{"formula": "MoSi2", "sg": "I4/mmm", "case": "Si on Mo's site paired with one Mo vacancy", "xc": "r2SCAN + transition-state theory with r2SCAN vibrations", "remark": "this method missed its lab check on diffusion in compounds; a lower path may exist", "log10 D_defect (cm²/s) at 300 °C, in-plane (⊥ c)": -38.9}